{"formula": "Ba3Pt3Al2ZnIn3", "sg": "#8", "xc": "PET-OMat-S (machine-learned potential)", "formation enthalpy [eV/atom]": -0.60}